DFT results

Crystal  Space group  Method  d(log moment)/d(log volume)  Incompressibility K [GPa]
Co1 Pt1 Ti1  Cmcm  DFT-r2SCAN  3.62  189
Cu2 F8 Sc1  C2/m  DFT-r2SCAN  0.03  75.6
Cr1 Ge1 O1 P1  P4/nmm  DFT-r2SCAN  0.27  48.3
B2 YbRh  -  DFT-r2SCAN  -0.20  108
Pd1 Si1 V6  Pm3̄  DFT-r2SCAN  2.60  206
Co3 Gd2 Zn14  R3̄m  DFT-r2SCAN  0.34  101
MoPd6Au  P4/mmm  DFT-r2SCAN  5.20  194
Ge1 N1 V2  P6₃/mmc  DFT-r2SCAN  2.93  167